First-principles data

According to r²SCAN, CdMg2SeTe2 (space group P3m1) has a C33 of 70.49 GPa, a C44 of 12.94 GPa, a Poisson's ratio from the Hill-averaged bulk and shear moduli of 0.340, a polycrystalline longitudinal elastic wave velocity v_l of 3.767 km s⁻¹, a S-wave velocity of the polycrystalline material of 1.855 km s⁻¹ and a Debye temperature derived from elastic moduli of 196.1 K.

At the r²SCAN level, a sheet of GeBiSbSe4 (biaxial in-plane strain ε = -1.2%) (remark: doubtful) shows an ionization potential (IP) of 5.68 eV.

At the rigid-ion Morse (force field) level, ordered Mg0.5Zn0.5O (space group Cm) (at 2 GPa) shows a cell volume per atom of 11.7 Å³ per atom.

According to MS2, Cu3Au-type Ni3Mn has a DOS near E_F (about ±0.2 eV) of 0.496 states/eV per atom, an average electron speed at the Fermi level of 3.923 10⁵ m/s, a spin polarization ratio near the Fermi energy of 27.77 % and a largest on-site spin moment of 3.336 μ_B. In the lab, Ni3Mn (Pm-3m) shows an ordered moment of 3.18 μB (powder, for Mn, ordered, W = 0.905, neutron diffraction).